Simulation summary

hexagonal MoWSe2Te2 (P-6m2), neutral antisite selenium on the tungsten sublattice (Se_W), 24-atom cell; r2SCANh (remark: doubtful); theoretical widest gap in the density of states around EF 0.610 eV
trigonal SnTlCsF6 (P3m1), neutral fluorine interstitial (F_i), 27-atom cell; HSE06@PBE; theoretical widest gap in the density of states around EF 3.345 eV; theoretical energy gap between occupied and unoccupied states 1.358 eV; total spin magnetic moment of the cell 1 μB; highest spin magnetic moment among all atomic sites 0.291 μB